First-principles data

| Compound | Space group | System | measured | Functional | Remark | Result |
|---|---|---|---|---|---|---|
| C4H5NO4Se | P-1, No. 2 | - | - | HSE06+D3(BJ) | - | formation energy -0.3 eV per atom |
| Pb4CdTe5 | Immm, No. 71 | - | - | DFT-HSE06 | - | volume 33 Å³ per atom |
| TiMnCoSn | F-43m, No. 216 | - | - | HISS | without LO-TO splitting | highest zone-center phonon 305 cm⁻¹ |
| UAsTe | P4/nmm, No. 129 | - | UAsTe (UGeTe type, I4/mmm): ordered moment 1.6 μB (for U) | DFT-r2SCAN | - | elastic constant C13 49.16 GPa; elastic constant C33 90.17 GPa; elastic constant C44 43.90 GPa; largest spin moment on one atom 2.500 μB; Poisson's ratio (Hill average) 0.261; longitudinal speed of sound in a polycrystal 3.627 km/s |
| ZnSiO3 | Ibam | +1% uniaxial strain along [001] | - | mBJ | - | computed band gap 5.9 eV |
| K2CuCl3 | I4/mmm, No. 139 | - | - | MACE-MPA-0 (machine-learned potential) | - | formation energy -1.4 eV per atom |
| InSb5Te9 | P3m1, No. 156 | - | - | rVV10 | without LO-TO splitting | highest zone-center phonon 157 cm⁻¹ |
| Y3PdNiCuGa3 | P-6, No. 174 | - | - | DFT-r2SCAN | - | density 6.981 g/cm³; mean distance to the nearest neighbour 2.696 Å; lattice constant a 6.986 Å; lattice constant c 3.965 Å; mean distance from the Ga site to its 12 nearest neighbours 2.943 Å |